First-principles data

According to HSE, a C atom occupying an O lattice site (C_O) (next to 2 Ga and 1 Ta) in wolframite-type GaO₄Ta (P2/c, no. 13) (on 1 of 16 sublattice sites) (remark: doubtful: it includes the strain energy of another functional's geometry) has an energy of substitution of 7.9 eV.

According to BEEF-vdW, a Cd₅S₂Se₃(100) slab (Imm2, no. 44) (6.3-Å-thick slab) (remark: doubtful: it includes the strain energy of another functional's geometry) has an E_surf of 0.4 J m⁻².

At the r²SCAN level, Al₂CuPt₂Ru (P4̄m2, no. 115) shows a near-Fermi-level density of states (DOS, window half-width ≈ 0.4 eV) of 0.654 states/eV per atom.

According to r²SCAN, the (110) surface of Y5Bi4S (I4/m) (20.4 Å film) has an E_surf of 0.8 J m⁻².

At the HSE level, GeLa₂SiZn₂ (C2/m, no. 12) shows a cell volume per atom of 23 Å3/atom.

According to LDA, MoO₆Rh₂ (P4₂/mnm, no. 136) has a near-Fermi-level density of states (DOS, window half-width ≈ 0.4 eV) of 0.415 states/eV per atom.

At the r²SCAN level, a neutral missing C atom (v_C) in CHf₆ (P3̄1m, no. 162) (28-atom host supercell, C-rich regime) shows a formation energy of 2.1 eV.

According to LDA, 1T-Se₂Ti has a near-Fermi-level density of states (DOS, window half-width ≈ 0.4 eV) of 0.395 states/eV per atom.

At the GGA-PBEsol level, neutral Sn on the Pt site (Sn_Pt) in PdPtSn₄ (P4/mmm, no. 123) (supercell of 24 atoms) shows a near-Fermi-level density of states (DOS, window half-width ≈ 0.4 eV) of 0.424 states/eV per atom.

At the PET-OMat-S (machine-learned potential) level, neutral Ni on the Pt site (Ni_Pt) (8-fold site) in Ni₃Pt₂Sn₄ (P3m1, no. 156) (36-atom cell, μ_i = μ_i(pure element)) shows a formation energy of 0.9 eV.

According to r²SCAN, S₂Sc₆SeTe₃ (C2/m, no. 12) has a near-Fermi-level density of states (DOS, window half-width ≈ 0.4 eV) of 0.464 states/eV per atom.

At the HISS level, a Ba₃Bi₂Na₃P(101̄0) slab (P6̄2m, no. 189) (7.2-Å-thick slab) shows an E_vac − E_VBM of 3.2 eV.